First-principles data

With SCAN, we obtain for Bi2Sb2STe5 (Cm, no. 8) (remark: doubtful: the gap is so narrow that the bands may be inverted) an electron effective mass of 0.11 electron masses.

With MS0, we obtain for Ni3Ti-type TiPt3 a density of states within about 0.4 eV of the Fermi level of 0.475 states/eV per atom.

Calculations on Zr2TaSi2 (P4/mbm) with MS-B86bl yield a density of states within about 0.4 eV of the Fermi level of 0.459 states/eV per atom.

Calculations on a vanadium atom occupying a Si lattice site in pyrite-type SiN2 (1 out of 16) with r2SCAN+rVV10 (remark: doubtful: it includes the strain energy of another functional's geometry) yield a substitution energy of 2.5 eV.

With LDA, we obtain for a Tl atom occupying an In lattice site in delafossite AgInO2 (1 out of 7) a calculated gap between filled and empty levels of 0.063 eV.

Calculations on a neutral Sb antisite on the As site (site 1 of 2) in Al5PAs2Sb2 (R3m, no. 160) (70-atom cell, μi = μi(pure element)) with r²SCAN yield a formation energy of 0.7 eV.

With r2SCAN+SOC, we obtain for BaCaSb (P4/nmm, no. 129) a volume of 37 Å³ per atom.

With PBEsol, we obtain for Tl2RuCl2Br4 (C2/m) a volume of 27 Å³ per atom.

Calculations on HfNb2WN4 (P-6m2, no. 187) with r²SCAN yield a density of states within about 0.4 eV of the Fermi level of 0.349 states/eV per atom.

With MACE-MPA-0 (machine-learned potential), we obtain for Ni2GeSi (Pmc2_1, no. 26) (remark: without LO-TO splitting) a highest zone-center phonon of 342 cm⁻¹.

With BEEF-vdW, we obtain for V9Ir (C2/m, no. 12) a density of states within about 0.2 eV of the Fermi level of 1.196 states/eV per atom.

With TASK, we obtain for GaSi2GeC3N (Pm, no. 6) a hole mass (harmonic mean over directions) of 0.543 m_e.

With optB88-vdW, we obtain for the (100) facet of Zr2PtGe2 (P4/mbm, no. 127) (6.5 Å thick film) a calculated band gap of 0.2 eV.

Calculations on an Au atom occupying a Zn lattice site in Ca3Mg7Zn2 (R-3m, no. 166) (1 out of 8) with OFR2 (remark: doubtful: it includes the strain energy of another functional's geometry) yield a substitution energy of -1.1 eV.

With r²SCAN, we obtain for a neutral O monovacancy in BaCuO2 (P3_121, no. 152) (supercell of 36 atoms) a mean outward shift of the defect site's first shell of neighbours of 0.233 Å and a largest shift of a host atom of 0.419 Å.

With HSE12s, we obtain for a neutral La-on-Al antisite in LaGa3Al (I4mm) (25-atom cell) a density of states within about 0.4 eV of the Fermi level of 0.364 states/eV per atom.